compound & space group & functional & result \\
\hline
ordered Mg0.8Zn0.2O & C2/m & PET-MAD-S 1.6 (machine-learned potential) & bulk modulus 162 GPa \\
AlAs7Au3In3 & R3m & MACE-MPA-0 (machine-learned potential) & shear modulus (Hill average) 14.18 GPa; Young's modulus (Hill average) 39.32 GPa; elastic constant C11 85.70 GPa; elastic constant C12 49.30 GPa; elastic constant C13 41.29 GPa; elastic constant C33 83.34 GPa \\